Calculated properties

formula, system, functional, remark, result
interstitial Mg atom in normal-density a-SiO2 generated by bond switching, EF = (E_VBM + E_CBM)/2, DD-PBE0 on r2SCAN geometries, not checked against measurements; the glass is a bond-switching model, most stable charge state 2 e
gas-phase ion-pair formation e⁻ + Rh(Me-amd)2 → Rh(Me-amd)⁺ + Me-amd⁻ + e⁻, "Me-amd: N,N'-dimethylacetamidinato", B2GP-PLYP-D3(BJ)//ωB97X-D3(BJ), not checked against measurements, thermodynamic threshold (T = 0 K) 8.67 eV